When La2Si3 (Imm2, orthorhombic) is calculated with r²SCAN+rVV10, the mean atomic volume is 25.0 Å^3/atom.
We ran r2SCAN on Zr2V3Ni (P63/mmc, hexagonal) and found that its magnetization M is 0.00 Bohr magnetons per atom.
We ran r²SCAN+U+rVV10 on ordered K1.5Na0.5FeO4 (P-3m1, trigonal) and found that its heat of formation is -1.37 eV atom⁻¹.
When MoSi2 (I4/mmm) is measured, the bulk modulus is 193.5 GPa (tetragonal, about 96% dense, 6.041 g/cc). We ran r2SCAN on alpha-MoSi2 and found that its B0 is 220 GPa.
We ran r²SCAN+rVV10 on HgSb2 (I4122, tetragonal) and found that its magnetization M is 0.00 Bohr magnetons per atom.
When CdZn2O3 (Cc, monoclinic) (temperature: 300, mass of: O, mass: 48.0) is calculated with Boltzmann equation in r²SCAN, with O's mass set to 48, the share of κ_lat due to interband phonon tunnelling at room temperature (r2SCAN, Boltzmann equation, mass substitution on one element) is 3.01 %, the four-phonon scattering fraction for heat-carrying modes at room temperature from the Boltzmann transport equation with r2SCAN and an altered atomic mass for one element is 10.5 %, the phonon MFP at 50% κL accumulation at room temperature from the r2SCAN BTE with the atomic mass of one element modified is 42.5 nm, the lattice thermal conductivity along the a axis at room temperature from the Boltzmann transport equation in r2SCAN with the atomic mass of one element changed is 8.39 W m⁻¹ K⁻¹, the κL along b at room temperature (r2SCAN, phonon BTE, modified mass for one element) is 7.09 W m⁻¹ K⁻¹ and the κph ∥ c (300 K, phonon BTE, DFT-r2SCAN, modified mass for one element) is 8.25 W m⁻¹ K⁻¹.
We ran Boltzmann equation in the hybrid HSE06, with Hg's mass set to 66 on CuHg2GaS4 (I-4, tetragonal) (temperature: 300, mass of: Hg, mass: 66.0) and found that its direction-averaged lattice thermal conductivity κ_lat at room temperature from the HSE06 phonon BTE with one element's atomic mass altered is 2.96 W m⁻¹ K⁻¹, its κL along the highest-κL direction with one element's mass modified (BTE, HSE06, 300 K) is 2.99 W m⁻¹ K⁻¹, its phonon thermal conductivity κph in the lowest-κ direction at room temperature, from the Boltzmann equation with the HSE06 hybrid functional and a modified mass for one element is 2.91 W m⁻¹ K⁻¹, its κL,max/κL,min at room temperature (HSE06 phonon BTE, mass of one element altered) is 1.03, its average isotopically pure lattice thermal conductivity at room temperature (BTE, HSE06, atomic mass of one element changed) is 2.97 W m⁻¹ K⁻¹ and its HSE06-BTE average phonon linewidth normalized by frequency at room temperature with mass substitution on one element is 4.10 %.
When Y2FeCrO6 (P21/c, monoclinic) (temperature: 300) is calculated with r2SCAN (remark: without scattering by spins), the r2SCAN-BTE phonon thermal conductivity at room temperature, maximised over all directions is 6.83 W m⁻¹ K⁻¹, the isotopically pure average lattice thermal conductivity at room temperature (r2SCAN, BTE) is 6.57 W m⁻¹ K⁻¹, the a-axis lattice thermal conductivity at room temperature (r2SCAN, phonon BTE) is 6.26 W m⁻¹ K⁻¹, the b-axis lattice thermal conductivity at room temperature from the Boltzmann transport equation with r2SCAN is 6.83 W m⁻¹ K⁻¹ and the c-axis phonon thermal conductivity κph at room temperature (Boltzmann transport equation, r²SCAN meta-GGA) is 6.60 W m⁻¹ K⁻¹.